Calculated properties

Q: What does HSE06 give for Pu3Pb (space group P4mm)?
A: The computed band-gap energy is 0.00 eV.